DFT results

Formula, Space group, Case, Theory, Electronic DOS in a window of about ±0.4 eV centered on the Fermi energy [states/eV per atom]
Zr₃PdAu₂Zn₃, #189, -, DFT (r2SCAN), 0.634
FeN₂, #58, "point defect Ni_Fe, 1/8 substitution", DFT (r2SCAN), 0.499